DFT results

With PBE0, of the electrons alone, at long wavelengths, we obtain for BaSr7Ga4Nb4O24 (space group P-4) a birefringence magnitude of 0.005 and an index of refraction of 2.043.
Calculations on Sb2ScZr (space group Pmma) (spin-orbit: if heavy) with Ziman's formula (on r2SCAN's electron-phonon coupling, with PBEsol's spin-orbit correction) yield a d ln ρe-ph/dT at room temperature (r2SCAN, SOC-corrected where applicable) of 0.362 % per K.